DFT results

At the SevenNet-l3i5 (machine-learned potential) level, orthorhombic tin sulfide SnS [Pnma, #62] (+1% [001] uniaxial strain) shows a lowest zone-center optical phonon frequency (negative if imaginary) of 25.51 cm⁻¹. According to PET-OMat-S (machine-learned potential), tetragonal Ca2Fe2OS2F2 [I4/mmm, #139] has a lowest zone-center optical phonon frequency (negative if imaginary) of 23.50 cm⁻¹. According to PET-OMat-S (machine-learned potential), orthorhombic zirconium tantalum silicide ZrTa7Si8 [Amm2, #38] has a lowest zone-center optical phonon frequency (negative if imaginary) of 48.15 cm⁻¹. According to DFT-PBE, cubic lead fluoride PbF2 [Fm-3m, #225] has a lowest zone-center optical phonon frequency (negative if imaginary) of 94.27 cm⁻¹, a one-third of the trace of the high-frequency dielectric tensor of 3.291, a directionally averaged long-wavelength refractive index of 1.814 and an optical anisotropy Δn (n_e − n_o) of 0.000. In experiments on it, the electronic permittivity is 2.9 (fluorite, approximate value) and the refractive index is 1.818 (cubic, single crystal, at 400 nm). At the DFT-PBEsol level, K2Na3Cl5 [I4/mmm] shows a lowest zone-center optical phonon frequency (negative if imaginary) of 41.36 cm⁻¹, a one-third of the trace of the high-frequency dielectric tensor of 2.480, a directionally averaged long-wavelength refractive index of 1.575 and an optical anisotropy Δn (n_e − n_o) of -0.007. At the SevenNet-l3i5 (machine-learned potential) level, ZrAuSiAs [P4/nmm] shows a lowest zone-center optical phonon frequency (negative if imaginary) of -61.55 cm⁻¹. At the PET-MAD-S 1.6+D3(BJ) (machine-learned potential) level, tetragonal indium aluminum antimonide InAlSb2 [P-4m2, #115] (+2.4% uniaxial deformation along [001], cell otherwise fixed) shows a lowest zone-center optical phonon frequency (negative if imaginary) of 49.71 cm⁻¹. According to rev-vdW-DF2, L12 NiPd3 has a lowest zone-center optical phonon frequency (negative if imaginary) of 146.6 cm⁻¹.